First-principles data

At the r²SCAN+U and HSE06 level, Rb2LiFeF6 (space group Fm-3m) shows an electronic contribution to the dielectric constant of 2.26, an ε0 − ε∞ of 7.54, a refractive index (RI) of 1.50, a double refraction of 0.000, a normal-incidence reflectivity from ε∞ of 0.040 and an electronic polarizability volume of 9.74 Å³ per formula unit.